First-principles data

## orthorhombic Cr2MoO9 (Cmmm)
GGA-PBE results
ΔEf: -1.46 eV atom⁻¹

## trigonal InGa2PAs2 (P3m1)
MACE-MPA-0 (machine-learned potential) results
ΔEf: -0.29 eV atom⁻¹

## monoclinic Sn5Ge3O8 (Cm)
r2SCAN+rVV10 results
remark: doubtful: it includes the strain energy of another functional's geometry
ΔEf: -1.21 eV atom⁻¹

## MnSnCl6 (R3)
rev-vdW-DF2 results
ΔEf: -1.13 eV atom⁻¹

## tetragonal Co3Pt2Ni3 (P4mm)
PET-OMat-S (machine-learned potential) results
ΔEf: -0.08 eV atom⁻¹

## Al2SbBi (Pm), Pm order with 44% unlike pairs
GGA-PBE results
remark: doubtful: it includes the strain energy of another functional's geometry
ΔEf: -0.04 eV atom⁻¹

## orthorhombic TiWCN (Pmm2)
GGA-PBE results
ΔEf: -0.52 eV atom⁻¹

## orthorhombic Sr2ZrSnO6 (Amm2)
MACE-MPA-0+D3(BJ) (machine-learned potential) results
ΔEf: -2.95 eV atom⁻¹

## orthorhombic ZrTaSi2 (Pmm2)
GGA-PBE results
ΔEf: -0.36 eV atom⁻¹

## monoclinic VMoSi4 (P2)
GGA-PBE results
ΔEf: -0.48 eV atom⁻¹

## rhombohedral Ti2NbMoC4 (R3m)
GGA-PBE results
ΔEf: -0.61 eV atom⁻¹

## orthorhombic HfMoTi2O8 (Cmmm)
GGA-PBEsol results
ΔEf: -2.85 eV atom⁻¹

## rhombohedral KLiBr3 (R-3c)
LAK results
remark: doubtful: it includes the strain energy of another functional's geometry
ΔEf: -1.46 eV atom⁻¹

## orthorhombic CoRu3Si8 (Cmmm)
r²SCAN results
remark: doubtful: it includes the strain energy of another functional's geometry
ΔEf: -0.29 eV atom⁻¹

## monoclinic InAlPAs (Pm)
PET-OMAD-S+D3(BJ) (machine-learned potential) results
ΔEf: -0.26 eV atom⁻¹

## Mo3PtS8 (P-6m2)
PBE+D3(BJ) results
ΔEf: -0.70 eV atom⁻¹

## tetragonal Zr3HfSe8 (P-4m2)
SevenNet-l3i5 (machine-learned potential) results
ΔEf: -1.09 eV atom⁻¹

## tetragonal Sb2POI (P4/nmm)
LDA results
ΔEf: -0.65 eV atom⁻¹

## rhombohedral BiSb3S6 (R3m)
PET-OMat-S+D3(BJ) (machine-learned potential) results
ΔEf: -0.37 eV atom⁻¹

## rhombohedral Hf2CSi (R-3m)
GGA-PBE results
ΔEf: -0.75 eV atom⁻¹

## ferroelectric LiTaO3 (R3c), started as R3c
MACE-MPA-0 (machine-learned potential) results
ΔEf: -2.88 eV atom⁻¹
lab value: formation enthalpy -1419.2 kJ/mol (hexagonal, 298 K)

## orthorhombic TaCrH (Amm2)
MACE-MPA-0 (machine-learned potential) results
ΔEf: 0.01 eV atom⁻¹

## orthorhombic RuCo2NiSi8 (Cmmm)
PET-OMat-S (machine-learned potential) results
ΔEf: -0.39 eV atom⁻¹

## Mo2STe3 (P3m1)
rVV10 results
ΔEf: -0.30 eV atom⁻¹

## AuIn2Sb2 (P-1)
PET-OMAD-S (machine-learned potential) results
ΔEf: -0.05 eV atom⁻¹

## CoPtNi6Si8 (Pm)
GGA-PBEsol results
ΔEf: -0.62 eV atom⁻¹

## orthorhombic LuYAl2O6 (Pmma), Pmma order with 33% unlike pairs
r²SCAN results
ΔEf: -3.59 eV atom⁻¹

## monoclinic NbW2SnSi5 (Cm)
GGA-PBEsol results
ΔEf: -0.32 eV atom⁻¹

## trigonal TaWMo (P3m1)
GGA-PBEsol results
remark: doubtful: it includes the strain energy of another functional's geometry
ΔEf: 0.32 eV atom⁻¹

## monoclinic Pt2Ni2SiGe3 (Pm)
PET-OMat-S (machine-learned potential) results
ΔEf: -0.43 eV atom⁻¹

## HfZr2VN4 (Pmm2)
r²SCAN results
remark: doubtful: it includes the strain energy of another functional's geometry
ΔEf: -1.81 eV atom⁻¹

## rhombohedral RhAl3 (R-3m)
LAK results
remark: doubtful: it includes the strain energy of another functional's geometry
ΔEf: -0.41 eV atom⁻¹